SiSe2 (P21/c) / rev-vdW-DF2 / E_f: -0.39 eV per atom [expt.: SiSe2 (phase not stated): formation enthalpy -177.6 kJ/mol (single crystal, 298.15 K, fluorine combustion calorimetry)]
In4Al4PNAs6 (I-42m) / PET-OMat-S+D3(BJ) (machine-learned potential) / E_f: -0.24 eV per atom
BiTeSeCl4 (P-1, No. 2) / rev-vdW-DF2 / E_f: -0.77 eV per atom
Mg4Ga2N (I4_1/amd, No. 141) / HSE06 (remark: doubtful: it includes the strain energy of another functional's geometry) / E_f: -0.37 eV per atom
In2Ga4Te3S3 (Cm, No. 8), two-dimensional crystal, 1L nanosheet / rVV10 / E_f: -0.38 eV per atom
IrRu3Cu2 (P-3m1, No. 164) / MACE-MPA-0 (machine-learned potential) / E_f: 0.12 eV per atom
Sn5Ge5Si6 (Cm) / PBEsol / E_f: 0.13 eV per atom
K2Cd3SnP4 (Cm, No. 8) / BEEF-vdW (remark: doubtful: it includes the strain energy of another functional's geometry) / E_f: -0.26 eV per atom
CdZn4Se2Te3 (R3m) / HSE06 / E_f: -0.67 eV per atom
Zr3RuFe2 (P4/mmm, No. 123) / PBEsol / E_f: -0.36 eV per atom
Ru7Ir3 (P-6m2) / rev-vdW-DF2 (remark: doubtful: it includes the strain energy of another functional's geometry) / E_f: 0.00 eV per atom
Co2Ag3Al3 (Cm, No. 8) / r²SCAN (remark: doubtful) / E_f: -0.03 eV per atom
Pd8AuSn2 (C2/m, No. 12) / r²SCAN / E_f: -0.36 eV per atom
Cu2Te (Cmcm), sheet, 1 layer / LDA (remark: doubtful: it includes the strain energy of another functional's geometry) / E_f: 0.19 eV per atom
Mg2Cd4SSe5 (P1) / PBEsol+D3(BJ) / E_f: -0.75 eV per atom
Mg3Cd3La8Ge2 (I4/mmm, No. 139) / PET-OMAD-S (machine-learned potential) / E_f: -0.43 eV per atom
Mo2ReS5Te (Cm, No. 8) / vdW-DF-C09 (remark: doubtful: it includes the strain energy of another functional's geometry) / E_f: -0.77 eV per atom
Pd5Se2 (C2/c, No. 15) / HSE06 (remark: doubtful: it includes the strain energy of another functional's geometry) / E_f: -0.34 eV per atom
Y3ScIn4 (P4/mmm) / r²SCAN / E_f: -0.60 eV per atom
Ni8In (I4/mmm, No. 139) / r²SCAN / E_f: 0.01 eV per atom
VMnGa (I4mm, No. 107) / MACE-MPA-0 (machine-learned potential) / E_f: -0.25 eV per atom
BaPb4Te4S (Immm) / r²SCAN / E_f: -0.84 eV per atom
Ta4Ir5Zn (P4/mmm, No. 123) / PBEsol / E_f: -0.52 eV per atom
LiLaPd (P-62m, No. 189) / PET-OMAD-S (machine-learned potential) / E_f: -0.54 eV per atom